rhombohedral BaIrRh₂In₄ [R3̄m]
functional: r²SCAN+SOC
N(E) within ~0.2 eV of E_F: 0.516 states/eV per atom

monoclinic Cs₈S₂TeSe [C2/m]
functional: MACE-MPA-0 (machine-learned potential)
ΔE_f: -1.03 eV atom⁻¹

Mg3Sc2Ru [P4/mmm], Ca substituting for Mg (next to 12 Mg), 1 in 27
functional: PET-OMat-S (machine-learned potential)
ΔE_sub: 0.26 eV

Pb6SSe3Te2 [P4mm], neutral S-on-Se antisite (site 3 of 3), 24-atom cell, from the pure elements
functional: HSE06 hybrid DFT
ΔE_f: 0.19 eV

Hf4Ta2NbC7 [C2/m]
functional: PET-MAD-S 1.6 (machine-learned potential)
ΔE_f: -0.98 eV atom⁻¹

Mg2Cd2S3Se [Cm], (010) surface, 4.1 Å film
functional: PBEsol+D3(BJ)
remark: doubtful: it includes the strain energy of another functional's geometry
surface energy: 0.59 J/m²

tetragonal K₂PdF₄ [P4/mmm], point defect Va(F) (q = 0), 28-atom host supercell
functional: DFT-LDA
total spin moment m_s of the cell: 1 Bohr magnetons
largest on-site spin moment: 0.688 Bohr magnetons

trigonal MnHfSb₂ [P3̄m1], (101̄0) slab, film thickness 13.7 Å
functional: HSE12
N(E) within ~0.2 eV of E_F: 0.258 states/eV per atom
spin polarization near the Fermi level: 10.37 %
largest on-site spin moment: 4.359 Bohr magnetons